{"formula": "CoCu", "sg": "Amm2", "xc": "EAM (force field)", "Voigt–Reuss–Hill shear modulus [GPa]": 61.40, "E_VRH [GPa]": 160.8, "isotropic Poisson ratio (VRH)": 0.310, "isotropic aggregate VP [km s⁻¹]": 5.012, "transverse acoustic velocity vT in polycrystalline form [km s⁻¹]": 2.631, "θD^el [K]": 388.5}
{"formula": "TiIrCo4", "sg": "F-43m", "xc": "MACE-MPA-0 (machine-learned potential)", "Voigt–Reuss–Hill shear modulus [GPa]": 89.98, "E_VRH [GPa]": 236.0, "second-order elastic constant C11 [GPa]": 325.8, "second-order elastic constant C12 [GPa]": 150.5, "second-order elastic constant C44 [GPa]": 91.58, "isotropic Poisson ratio (VRH)": 0.312}